Calculated properties

According to PET-OMAD-S (machine-learned potential), Au$_{4}$C$_{6}$Se$_{5}$S (space group P1) (remark: doubtful: the cell and its end members may not have kept one structure) has an energy of mixing from Au2C3S3 and Au2C3Se3 in the P-1 structure of -0.009 meV/atom.